compound & space group & system & observed & theory & remark & result \\
\hline
Ga8Se5S3 & P3m1 & -3% biaxial strain in the (0001) plane & - & PBE+D3(BJ) & - & lattice parameter a 3.595 Å; unit cell dimension c 31.92 Å; calculated density 4.875 g/cm^3; average nearest-neighbor distance ⟨d$_{NN}$⟩ 2.395 Å; shortest Ga–neighbor distance in the first coordination shell 2.342 Å; largest Ga–ligand distance in the first coordination shell 2.447 Å \\
In2GaSb3 & P3m1 & - & - & MACE-MPA-0 (machine-learned potential) & - & compression modulus 43 GPa \\
Ni$_2$PtTiSi$_4$ & Pm, #6 & at a pressure of 15 GPa & - & PBE & doubtful: the average over energy may be far from the value at the Fermi level itself, and can even change the other way & electronic density of states near the Fermi level (within about 0.2 eV) 0.508 states/eV per atom \\
MgCu2-type Rh$_2$Ba & - & - & band gap = 0 eV (C15, a metal, no gap) & r²SCAN & - & calculated E$_g$ 0.00 eV \\
Bi$_2$Ca$_2$Ba & Cmc2$_1$, #36 & - & - & HSE06 & doubtful: the step to a band edge, which was taken from another method's bands, may not hold here & calculated E$_g$ 0.26 eV \\
δ-TiN & - & biaxial ε$_∥$ = +2%, (001) plane & - & rSCAN & without LO-TO splitting & maximum zone-center phonon frequency (no LO-TO splitting) 525 cm^-1 \\
Ge3Sn & Cmmm & - & - & PBEsol & - & E$_{form}$ 0.16 eV per atom \\
CrNb$_2$N$_3$ & P$\bar{6}$m2, #187 & - & - & r²SCAN & - & E$_{form}$ -0.98 eV per atom \\
LiF & Fm$\bar{3}$m, #225 & +1% equibiaxial strain in (001), other strain components zero & unstrained LiF (Fm-3m): band gap = 13.6 eV (direct) & HSE06@PBE & - & calculated lowest direct band-gap energy E$_{dir}$ 10.84 eV \\
Cs$_2$O & R$\bar{3}$m, #166 & shear strain of +4.5% between the [0001] and [1$\bar{1}$00] directions & unstrained Cs2O (R-3m): band gap = 2.0 eV (approximate) & PBE+D3 & - & calculated E$_g$ 1.10 eV \\
CaRu2PAs & I4mm & - & - & MACE-MPA-0 (machine-learned potential) & - & lowest zone-centre optic mode frequency (negative when imaginary) 118.0 cm^-1 \\
In$_3$N$_2$As & Imm2, #44 & biaxial ε$_∥$ = +2%, (001) plane & - & PBEsol & - & electronic density of states near the Fermi level (within about 0.2 eV) 0.078 states/eV per atom; energy relative to the unstrained structure 4.448 meV/atom; mean in-plane stress σ$_∥$ (positive = tensile) 1.938 GPa \\
GaNbO4 & Cmmm & - & - & PBE+rVV10L & doubtful: it includes the strain energy of another functional's geometry & E$_{form}$ -2.38 eV per atom \\
α-AgF$_2$ & Pbca, #61 & biaxial ε$_∥$ = +3%, (001) plane & - & r2SCAN+rVV10 & - & electronic density of states near the Fermi level (within about 0.4 eV) 0.461 states/eV per atom \\
hexagonal YAlO3 & P63/mmc & - & - & GW (G0W0 from PBE) & - & calculated E$_g$ 5.57 eV \\
T′-Ni$_3$La$_4$O$_8$ & - & biaxial ε$_∥$ = -1%, (001) plane & - & revPBE & - & calculated E$_g$ 0.00 eV \\